Computed values

formula; symmetry; case; functional; remark; result
Pb4MnSe4Te; I-4; -; PBEsol; -; "mass per unit volume 7.599 g cm⁻³; mean nearest-neighbour distance 2.766 angstrom; a 11.55 angstrom; c-axis lattice parameter 4.344 angstrom; average Pb-site bond length (4 nearest neighbors) 2.995 angstrom"
BaTiS4; C2/c; +1% biaxial strain in the (100) plane; HSE06; -; calculated direct gap Eg,dir 2.425 eV
Fe6 Ge4 Si2 Ti1; P6/mmm, #191; uniaxial [1-100] strain of +3%; HSEsol; doubtful: the run may have ended in a false, metastable or unconverged electronic or spin state; "density of electronic states g(E) within roughly 0.4 eV on either side of the Fermi level 0.321 states/eV per atom; largest on-site spin moment 2.664 Bohr magnetons"
C14 Laves phase TiCr2; -; biaxially strained by -1.5% in the (10-10) plane; HSE06; -; "density of electronic states g(E) within roughly 0.4 eV on either side of the Fermi level 0.431 states/eV per atom; ΔE vs. the undeformed cell 6.819 meV atom⁻¹; mean in-plane stress σ∥ (positive = tensile) -5.703 GPa"
Pt2 S4 Se2 Zr1; P3m1, #156; -; HSE06; -; "calculated direct gap Eg,dir 1.633 eV; median optical transition energy 3.355 eV"
Au2 Ba4 Bi1 P1; Pmmm, #47; -; PET-OMat-S+D3(BJ) (machine-learned potential); -; frequency of the lowest Γ-point optical mode (negative values denote imaginary frequencies) 31.36 cm^-1
PuRu3C; Pm-3m; -; MS-PBEl; -; E_form -0.1 eV atom⁻¹
Ge1 Te3 Tl1; P2_1/m, #11; at 2 GPa; LDA; doubtful: the cells may differ in a second way, such as a distortion that only some of them made, so their differences needn't come from the stated change; density of electronic states g(E) within roughly 0.2 eV on either side of the Fermi level 0.413 states/eV per atom
Ni3 W4; P6/mmm, #191; -; PBEsol; -; E_form 0.0 eV atom⁻¹
F1 H4 Na5; R-3m, #166; -; mBJ; -; calculated direct gap Eg,dir 7.629 eV
C2 Ge1 Hf2 Sn1; I-4m2, #119; -; PBEsol; -; "mass per unit volume 8.519 g cm⁻³; mean nearest-neighbour distance 2.238 angstrom; a 3.408 angstrom; c-axis lattice parameter 19.21 angstrom; average Hf-site bond length (2 nearest neighbors) 2.120 angstrom"
As3 In7 N1 P3; R3m, #160; -; r²SCAN; -; "mass per unit volume 5.309 g cm⁻³; mean nearest-neighbour distance 2.497 angstrom; a 4.152 angstrom; c-axis lattice parameter 71.36 angstrom; average In-site bond length (first coordination sphere) 2.542 angstrom"
C3 Ge2 In1 N1 Si1; Pm, #6; at the lattice parameters of GaSiGe2C3N; HISS+SOC; -; calculated bandgap energy 3.6 eV
N2 O1 Ta1 Y1; P4mm, #99; -; HSE06; -; "mass per unit volume 7.444 g cm⁻³; mean nearest-neighbour distance 2.008 angstrom; a 3.894 angstrom; c-axis lattice parameter 4.617 angstrom; average Y-site bond length (4 nearest neighbors) 2.279 angstrom"
Ir4 Mn1 Ta3; Cmmm, #65; -; optPBE-vdW; -; "density of electronic states g(E) within roughly 0.2 eV on either side of the Fermi level 0.560 states/eV per atom; spin polarization near the Fermi level 8.89 %; largest on-site spin moment 1.882 Bohr magnetons"
Al7 Ti1; Fm-3m, #225; -; OFR2; -; mean atomic volume 16 A^3/atom
Ge1 Sb2 Te4; I-4m2, #119; -; r²SCAN; -; mean atomic volume 32 A^3/atom
Al1 In5 N4 P2; R3, #146; -; revTPSS; -; density of electronic states g(E) within roughly 0.4 eV on either side of the Fermi level 0.104 states/eV per atom
Ag2 Ga1 In1 Pt4; P4/mmm, #123; biaxially strained by -1% in the (001) plane; MS-B86bl; -; density of electronic states g(E) within roughly 0.4 eV on either side of the Fermi level 0.285 states/eV per atom
Ge3 O8 Sr5; I4mm, #107; -; SevenNet-0 (machine-learned potential); -; frequency of the lowest Γ-point optical mode (negative values denote imaginary frequencies) -178.7 cm^-1
Ag1 O2 Rb5 Te1; P4/mmm, #123; -; r²SCAN; -; "mass per unit volume 3.745 g cm⁻³; mean nearest-neighbour distance 2.666 angstrom; a 5.662 angstrom; c-axis lattice parameter 9.610 angstrom; average Rb-site bond length (2 nearest neighbors) 2.836 angstrom"
Sn2SeO5; P-421c; on the lattice of Sn2SO5; HISS; -; calculated bandgap energy 4.5 eV
Fe3 Ni4 Pt1; Pmmm, #47; -; WC; -; "density of electronic states g(E) within roughly 0.2 eV on either side of the Fermi level 0.864 states/eV per atom; spin polarization near the Fermi level -55.03 %; largest on-site spin moment 2.833 Bohr magnetons"
Cr1 Zr5; Cmmm, #65; -; EV93; -; magnetic moment per atom 0.3 μB per atom